Simulation summary

[PBEsol] AuAgBa2O4 in C2/m, lattice fixed to that of Sr2AgAuO4: static dielectric constant ε_0 = 21.9
[PBEsol] AgKH2F4 in I422: static dielectric constant ε_0 = 13.1
[r2SCAN] InGa3S4Te2 in P1: static dielectric constant ε_0 = 10.7
[PBEsol] Mg4ZnS3Se2 in R3m, -0.5% biaxial strain in the (0001) plane: static dielectric constant ε_0 = 7.5
[GAM] Ca2OPo in P4/nmm: static dielectric constant ε_0 = 17.1
[N12] LiCdIrH6 in F-43m: static dielectric constant ε_0 = 21.6
[r2SCAN] Na2KSbSeS3 in Cm: static dielectric constant ε_0 = 9.2
[r2SCAN] LaLi2O6I in R-3, at a pressure of 8 GPa: static dielectric constant ε_0 = 13.7
[r2SCAN] chalcopyrite MgGeP2, +0.8% uniaxial deformation along [001]: static dielectric constant ε_0 = 10.6
[PBEsol] AlKO2 in P6_3/mmc: static dielectric constant ε_0 = 9.4
[r2SCAN] ZnBeTe2 in R3m: static dielectric constant ε_0 = 9.4
[r2SCAN+D3(BJ)] SnZnSc2O6 in R3: static dielectric constant ε_0 = 16.2
[r2SCAN] BeBaSiO4 in Cm: static dielectric constant ε_0 = 9.1
[PBEsol] pyrite-type CdO2, -3.6% biaxial strain parallel to (110): static dielectric constant ε_0 = 10.1
[r2SCAN+D3(BJ)-ATM] WAlInO6 in P-31c: static dielectric constant ε_0 = 21.6
[r2SCAN] 3C-SiC in F-43m, +0.75% shear strain between [110] and [001]: static dielectric constant ε_0 = 9.8; vs experiment: unstrained SiC (3C, F-43m): static permittivity = 9.75
[r2SCAN] ZnNaAsO4 in I-4, +1% uniaxial deformation along [100]: static dielectric constant ε_0 = 7.0
[r2SCAN] InAl3P4 in P3m1, +4.5% shear strain between [0001] and [1-100]: static dielectric constant ε_0 = 10.2
[PBEsol] Sn2PbSrO6 in R3: static dielectric constant ε_0 = 15.0
[PBEsol] ZrHfGe2O8 in I-4m2: static dielectric constant ε_0 = 14.3
[PBEsol] Zn3Se2Te in Pmm2 (remark: doubtful): static dielectric constant ε_0 = 11.0
[PBEsol] HgLi2SiSSe3 in Cm: static dielectric constant ε_0 = 11.3
[PBEsol] Be2AsN3 in Cmc21: static dielectric constant ε_0 = 9.5
[PBEsol] LiClF4 in I-4: static dielectric constant ε_0 = 5.3